* intermetallic LuAg2 [P6/mmm], in the LuIn2 lattice: mBEEF electronic density of states near the Fermi level (within about 0.2 eV) 0.656 states/eV per atom, ⟨v_F⟩ 6.097 10⁵ m/s
* VAg2Cl5Br [I4mm]: vdW-DF2 calculated bandgap 0.00 eV